First-principles data

Σ3 (112)[1-10] symmetric tilt grain boundary in diamond-cubic Ge
functional: r2SCAN
d_min(Ge-Ge): 2.40 Å